First-principles data

Within PBE, WTaCN [Pmm2] (+1.5% uniaxial strain along [001]) is found to have a cell volume per atom of 10.9 A^3/atom.